Calculated properties

Compound; Method; Shortest bond from adsorbate Pt to surface Si [Å]; Shortest bond from adsorbate Cl to surface Si [Å]; Pt-C bond length within the adsorbate [Å]; C-O bond length within the adsorbate [Å]; Longest Pt-Cl bond length within the adsorbate [Å]
adsorbed PtCl2(CO) on the Si-terminated (011) facet of PtSi (axes chosen so that b < a < c); rev-vdW-DF2; 2.36; 2.19; 1.82; 1.15; 2.48